Simulation summary

rocksalt terbium nitride, uniaxially strained by -1.6% along [111] by PET-OMat-S (machine-learned potential) => strain energy 3.371 meV atom⁻¹, axial stress under uniaxial loading (tensile positive) -4.435 GPa
MgZnO2 [P3m1], +0.8% biaxial strain in the (0001) plane by PET-MAD-S 1.6 (machine-learned potential) => strain energy 0.940 meV atom⁻¹, average in-plane stress (σxx + σyy)/2 (tensile > 0) 1.580 GPa
InTe, sheet, +2% biaxial strain in its plane by PET-OMAD-S (machine-learned potential) => strain energy 5.080 meV atom⁻¹, average in-plane stress σ2D (+ tensile, − compressive) 0.976 N/m
HfTi3O8 [Cmmm], -1.5% biaxial strain in the (010) plane by CHGNet 0.3.0 (machine-learned potential) => strain energy 8.735 meV atom⁻¹, average in-plane stress (σxx + σyy)/2 (tensile > 0) -8.606 GPa
CoNiSi4 [P4/mmm], +3% biaxial strain in the (001) plane, other dimensions held by GFN1-xTB (tight binding) => strain energy 19.73 meV atom⁻¹, average in-plane stress (σxx + σyy)/2 (tensile > 0) 6.791 GPa
Y₂ScInN₄ [I4/mmm, #139], +1% biaxial strain parallel to (110) by PBE => strain energy 2.927 meV atom⁻¹, average in-plane stress (σxx + σyy)/2 (tensile > 0) 3.397 GPa
GeSnO4 [P21/c], +1.6% biaxial strain in the (001) plane by rigid-ion Morse (force field) => strain energy 7.537 meV atom⁻¹, average in-plane stress (σxx + σyy)/2 (tensile > 0) 6.887 GPa
BaCuF₄ [Cmc2₁, #36], -1.5% biaxial strain parallel to (001) by MACE-MPA-0+D3(BJ) (machine-learned potential) => strain energy 1.449 meV atom⁻¹, average in-plane stress (σxx + σyy)/2 (tensile > 0) -1.065 GPa